tetragonal GeTiO4 (P-421m, tetragonal), (100) surface plane, 9.1 Å thick film
functional: LDA
calculated VBM–CBM gap: 1.94 eV

cubic lanthanum bismuth antimonide (La4BiSb3) (Pm-3m, cubic), S_Bi, 1 in every 4 substituted
functional: PBE
substitution energy E_sub: -2.06 eV

Sr2CaAsBr3 (P4/mmm)
functional: PBEsol
remark: doubtful
average electronic part of the relative permittivity: 5.131
orientationally averaged refractive index in the long-wavelength limit: 2.265

hcp Rh, (0001) surface plane, 11.0 Å thick film
functional: MEAM (force field)
specific surface energy: 2.53 J m-2

Nb8C5N (Cmmm)
functional: PW91
remark: doubtful: it includes the strain energy of another functional's geometry
mixing enthalpy with respect to I4/mmm Nb4N3 and I4/mmm Nb4C3: 3.179 meV/atom

MgGeO3 ilmenite, (0001) surface plane, 18.6 Å thick film
functional: PBEsol
IP: 5.84 eV

trigonal hafnium tin sulfide (HfSn3S8) (P-3m1, trigonal), 2D slab, 3-layer slab
functional: LDA
electron affinity χ: 6.10 eV

rhombohedral thallium oxide (Tl2O) (R-3m, rhombohedral), 2D slab, 1 monolayer
functional: LDA
electron affinity χ: 4.29 eV

monoclinic HfO2, (010) surface plane, 5.2 Å thick film
functional: PBEsol
electron affinity χ: 1.90 eV
observed: HfO2 (phase not stated): electron affinity 2.7 eV

CaZn2As2 (P-3m1), (10-11) surface, 9.7 Å film
functional: HSE06@PBE
IP: 5.08 eV

monoclinic Y4HfTi2SnO14 (C2/m, monoclinic)
functional: PBE
mixing enthalpy with respect to R-3m Y4Ti3SnO14 and R-3m Y4Hf3SnO14: 0.804 meV/atom

Bi2SSe2 (R-3m), sheet, 2 layers
functional: PBE+D3(BJ)
calculated VBM–CBM gap: 0.52 eV

monoclinic titanium tantalum silicide (TiTaSi4) (P2/c, monoclinic), (010) surface plane, 8.6 Å thick film
functional: PBEsol
calculated VBM–CBM gap: 0.00 eV

monoclinic indium aluminum phosphide (InAlP2) (Cm, monoclinic), (010) surface plane, 8.0 Å thick film
functional: PBEsol
calculated smallest valence-to-conduction band gap at the same k-point: 1.792 eV
observed: Al0.5In0.5P (alloy, F-43m): smallest direct gap 2.61 eV (film, 6e+17 carriers per cm³, p-type cladding layer in laser structure, photoreflectance)

trigonal Ge5Si3 (P3m1, trigonal), neutral V_Ge (site 5 of 5), supercell of 32 atoms
functional: PBE
total spin magnetic moment of the cell: 0.088 μ_B
largest local magnetic moment (spin contribution): 0.009 μ_B

tetragonal LaSH (P4/nmm, tetragonal), (100) surface plane, 4.1 Å thick film
functional: revPBE+D3(BJ)
IP: 5.16 eV